DFT results

Calculations on BaV2As2 (barium vanadium arsenide) (space group I4/mmm) with r²SCAN yield a quadrupole coupling size (V) of 0.880 MHz, a highest NQR line (V) of 0.189 MHz, a field gradient Vzz (As) of 1.53 ×10²¹ V/m², a field gradient's asymmetry (As) of 0.00, a quadrupole coupling size (As) of 11.5 MHz and a highest NQR line (As) of 5.75 MHz. With r2SCAN+rVV10, we obtain for PaCs2I2Cl4 (space group I4/mmm) a formation energy of -2.11 eV/atom. With r²SCAN, we obtain for BaRh intermetallic (space group Pnma) a reflectance (450 nm) of 48 %, a reflectance (550 nm) of 52 %, a reflectance (633 nm) of 52 % and a reflectance (650 nm) of 52 %. With r2SCAN+rVV10, we obtain for PbBi2S4 (lead bismuth sulfide) (space group Pnma) a hole mass (along c) of 0.38 m_e, a hole mass (along b) of 0.82 m_e and a hole mass (along a) of 1.9 m_e. Calculations on KTl4F5 (space group I4/m) with r²SCAN yield a field gradient Vzz (K) of 0.079 ×10²¹ V/m², a field gradient's asymmetry (K) of 0.00, a quadrupole coupling size (K) of 0.115 MHz, a highest NQR line (K) of 0.058 MHz, a field gradient Vzz (Tl) of 14.3 ×10²¹ V/m² and a field gradient's asymmetry (Tl) of 0.90. With r²SCAN, we obtain for FePt3Cu2 (space group Cmmm) an elastic constant (C11) of 296 GPa, an elastic constant (C12) of 171 GPa, an elastic constant (C13) of 190 GPa, an elastic constant (C22) of 297 GPa, an elastic constant (C23) of 186 GPa and an elastic constant (C33) of 252 GPa. With r2SCAN shifted to the HSE06 gap, we obtain for MgZnO2 (space group P3m1) a refractive index at long wavelengths of 1.77, an electronic permittivity of 3.14, a refractive index at 589 nm of 1.81, a birefringence at long wavelengths of 0.001, a birefringence at 589 nm of 0.003 and a Abbe number of 26. Calculations on SrAl2Si2 (space group Pnma) with r²SCAN yield a states at the Fermi level of 0.058 per eV per atom.